Compound	Symmetry	System	Method	Calculated E_gap [eV]	observed
Hf2AlO	P63/mmc, hexagonal	-	DFT-PBEsol	0.0	-
antipolar orthorhombic zirconium oxide	-	(001) plane strained biaxially by -0.8%	DFT-HSE06	5.5	unstrained ZrO2 (phase not stated): band gap 5.8 eV (indirect)